DFT results

Ga<sub>3</sub>PAs<sub>2</sub> (space group C2/m) was studied in r2SCAN+D3(BJ), where its density of states N(E) averaged over approximately E<sub>F</sub> ± 0.4 eV equals 0.444 states/eV per atom.

Within Stillinger-Weber (force field), Hg<sub>3</sub>TeSe<sub>2</sub> (space group Cmc2<sub>1</sub>) is found to have a bulk modulus B<sub>0</sub> of 48 GPa.

An atomically thin sheet of AuGaBrI<sub>3</sub> (space group P1) (2 ML) was studied in rev-vdW-DF2 (remark: doubtful), where its CBM depth below vacuum equals 4.68 eV.

Within WC, B<sub>4</sub>As<sub>3</sub>P (space group P-43m) is found to have a formation enthalpy of -0.13 eV/atom.

Within DFT-r2SCAN, the (11-20) PdGaO<sub>2</sub> surface (space group R-3m) (8.8 Å thin film) is found to have an average nearest-neighbour interatomic distance of 1.935 Å, a separation of the film's two opposite outermost atomic planes of 7.416 Å and a shortest interatomic distance d<sub>min</sub> of 1.829 Å.

Within mBEEF, Br substituting for Se in RbAg3Se2 (space group P-3m1) (1 in 12) is found to have a net spin magnetisation per cell of 1.001 Bohr magnetons and a largest atomic spin magnetic moment of 0.152 Bohr magnetons.

Within DFT-HSE06, the (100) NbNiSi<sub>2</sub> surface (space group P4/nmm) (3.5 Å thin film) (remark: doubtful: it includes the strain energy of another functional's geometry) is found to have a surface energy σ of 2.37 J m⁻².

Within r2SCAN+D3(BJ), an atomically thin sheet of MgMoF<sub>6</sub> (space group C2/m) (2 ML) is found to have a CBM depth below vacuum of 6.05 eV.